With Stillinger-Weber (force field), we obtain for SeTe$_{2}$Zn$_{3}$ [Cc, #9] a bulk modulus of 69 GPa.